Calculated properties

## monoclinic RbTl2MoF6 [P2_1/c, #14]
r2SCAN+U results
mean Bader charge (Rb): 0.91 e
mean Bader charge (Tl): 0.87 e
mean Bader charge (Mo): 2.15 e
mean Bader charge (F): -0.80 e